Calculated properties

HSE06 (relaxed in HSE06) run on an O vacancy holding one H in amorphous InGaZnO4 of low density (5.53 g/cm³), mean over sites (remark: a learned potential made the glass; not checked against measurements; leaves out levels buried in the valence band, so may be too shallow; some of its traps are shallow in r2SCAN, and may ionise in a larger cell) finished: filled Kohn-Sham defect level relative to the conduction band minimum (charge -1) = -1.13 eV